Computed values

Task: estimate the DFT-LDA result for Ca$_2$GeO$_4$ [Ama2, orthorhombic] (in the unit cell of Sr$_2$GeO$_4$).
Answer: electron effective mass m* 0.39 m_0

Q: What does rev-vdW-DF2 give for Al$_2$Si$_4$S$_{11}$ [P$\bar{1}$, triclinic]?
A: The electron effective mass m* is 0.92 m_0.